Simulation summary

According to DFT (r2SCAN), an H atom (neighbours Zn at 1.62 Å (which has 3 O), Zn at 1.68 Å (3 O); nearest O at 2.81 and 3.01 Å) at interstitial H (charge -1; as H on metal; nearest metals Zn at 1.6 Å, Zn at 1.7 Å, Ga at 3.7 Å, In at 3.8 Å and Zn at 3.9 Å) in low-density a-InGaZnO₄ model with ρ = 4.75 g·cm⁻³ (remark: such values missed their lab check, which had only other elements; a learned potential made the glass; usually not the lowest form at this charge; includes a lasting rearrangement of the glass) has a nuclear quadrupole coupling constant C_Q of ²H of 0.059 MHz and a η (EFG) of 0.64.